LaTaN2F2 in Cmc21 (+3.38% shear, axes [001] and [010]) was studied in HSE06@PBE, where its calculated VBM–CBM gap equals 3.8 eV. Within DFT-r2SCAN, ordered Cd0.25Hg0.25Zn0.5S in P3m1 (P3m1 chemical order, 20% hetero-pairs) is found to have an atomic volume of 23 Å³ per atom.